In2AlP2As (Imm2) / rSCAN / theoretical smallest direct gap 1.466 eV
NiSi₂ (nickel disilicide) (Fm3̄m) / LDA / density of states within about 0.2 eV of the Fermi level 0.299 states/eV per atom / mean Fermi velocity 6.955 10⁵ m/s
MgZnO2 (P-4m2), -1.2% biaxial strain in the (100) plane / rigid-ion Morse (force field) / volume 11.7 Å³ per atom
In₂GaAs₃ (P6₃mc), (0001)-plane biaxial strain: +1% / LDA / volume 26.2 Å³ per atom
Al3InN4 (P-43m) / PET-OMat-S (machine-learned potential) / formation energy -1.02 eV per atom
ordered Ge₀.₅Si₀.₅O₂ (P321) / LDA / volume 15.7 Å³ per atom
Pb₆S₅Se (C2/m), 4 GPa / r²SCAN / volume 25.5 Å³ per atom
BaSrHf2O6 (P42/mcm) / PBE / energy relative to the I-42m order 2.075 meV/atom
Ge₂BiAsTe₅ (P3m1), in the Ge₂SbAsTe₅ lattice / rev-vdW-DF2 / mean distance to the nearest neighbour 2.963 Å / mean distance from the Bi site to its 6 nearest neighbours 3.147 Å
Al₆Sb₅As (Pm) / PBEsol / mean distance from the Sb site to its 4 nearest neighbours 2.660 Å
K₂SbNbO₆ (P4/mmm) / PBEsol / volume 12.6 Å³ per atom
PtPd₂Ni₃Si₃ (Pm) / MACE-MPA-0 (machine-learned potential) / volume 13.1 Å³ per atom